HfTiCu (space group I4mm), (110) surface, 10.7 Å film | AM05 | N(E) within ~0.2 eV of E_F 1.108 states/eV per atom
YRhAl4Ge2 (space group R-3m), (11-20) surface, 8.2 Å film | optB88-vdW | N(E) within ~0.2 eV of E_F 0.379 states/eV per atom